First-principles data

Sn3C2Ge [P63mc], substitutional Ga on the Sn site (GaSn) (next to 4 C), doped with 16.7% gallium | r2SCAN+rVV10 | mean density of states in a window of roughly ±0.4 eV centred on E_F: 0.121 states/eV per atom
MoCoSi [F-43m] | SevenNet-0 (machine-learned potential) | mean atomic volume: 14 Å3/atom